Calculated properties

BaCaFe (P2<sub>1</sub>/m, monoclinic) / PBEsol / softest optical mode frequency at q = 0 (negative if unstable) 46.48 cm-1